Formula	Space group	Method	Result
Mg2ScSb	P4/mmm, #123	r2SCAN meta-GGA	absolute value of eQV_zz/h at the magnesium nucleus 8.08 MHz; highest-frequency Mg NQR line 2.35 MHz; principal EFG component Vzz at the Sb site 12.6 ×10²¹ V/m²; Sb-site field-gradient asymmetry parameter 0.03; absolute value of eQV_zz/h at the antimony nucleus 166 MHz; highest-frequency Sb NQR line 49.8 MHz
GaPdV6	Pm-3, #200	r2SCAN meta-GGA	absolute value of eQV_zz/h at the palladium nucleus 12.8 MHz; highest-frequency Pd NQR line 3.84 MHz; principal EFG component Vzz at the Ga site 0.28 ×10²¹ V/m²; Ga-site field-gradient asymmetry parameter 0.00; absolute value of eQV_zz/h at the gallium nucleus 1.18 MHz; highest-frequency Ga NQR line 0.589 MHz